crystal & space group & system & experiment & method & result \\
\hline
ordered Zr$_{0.5}$Hf$_{0.5}$Se$_2$ & P4/mmm, no. 123 & - & - & DFT-PBEsol & density ρ 7.112 g/cc; mean nearest-neighbour (NN) spacing 2.806 Å; unit cell dimension a 4.589 Å; c 6.492 Å; average distance from the Hf site to its 8 nearest neighbors 2.803 Å \\
intermetallic Mo$_3$Ir & Pm$\bar{3}$n, no. 223 & +2.4% biaxial strain in the (001) plane & - & DFT-PBEsol & density ρ 12.80 g/cc; mean nearest-neighbour (NN) spacing 2.552 Å; shortest bond length from Mo to its first coordination sphere 2.433 Å; maximum first-shell bond length around molybdenum 3.082 Å; out-of-plane strain normal to (001) -1.516 % \\
K & R$\bar{3}$m, no. 166 & - & K (bcc, Im-3m): density = 0.859 g/cm³ (273 K, given as specific gravity) & DFT-PBE & density ρ 0.880 g/cc; mean nearest-neighbour (NN) spacing 4.684 Å; unit cell dimension a 4.684 Å; c 34.96 Å; shortest interatomic distance involving K 4.684 Å \\
spinel MgTi$_2$O$_4$ & - & +1% biaxial strain in the (001) plane & unstrained MgTi2O4 (spinel, Fd-3m): density = 4.05 g/cm³ (pycnometry) & DFT-r2SCAN & density ρ 3.963 g/cc; mean nearest-neighbour (NN) spacing 1.989 Å; shortest bond length from Ti to its first coordination sphere 2.057 Å; maximum first-shell bond length around titanium 2.065 Å; out-of-plane strain normal to (001) -1.202 % \\